r2SCAN+rVV10 with HSE06 band edges gives Cd vacancy in HgCd2Te3 [Cmc21] (remark: further charges may be stable) a ZPL of the conduction-band-to-defect transition (initial charge state 0) of 0.66 eV, a relaxation energy for electron capture in charge state 0 of 1.33 eV, an average vibrational quantum for electron capture by a centre of charge 0 of 10 meV, a Huang–Rhys factor S (lower bound, electron capture, q = 0) of 131.4 and a classical nonradiative multiphonon (NMP) barrier for electron capture in charge state 0 of 0.09 eV.
HSE06 gives the (0 1 0) CdZn4Te4Se surface [Imm2] (outermost layer Te, subsurface Zn and Zn, from the bulk band edges) an IP of 5.71 eV.
r2SCAN predicts that the (1 1 -1) Ba2Pd(PO4)2 surface [C2/m] (outermost layer O, subsurface P, O, O, O and Ba) has a Δz of surface O (positive away from the slab center) of -0.11 Å.
r2SCAN gives the (1 1 0) Ir2AuZn3 surface [Cmmm] (outermost layer Zn, subsurface Ir, Zn and Ir and, on the other side, outermost layer Au, subsurface Zn) a mean specific surface energy of 1.78 J/m² and a mean direction-averaged surface stress (tensile positive) of 2.7 N/m.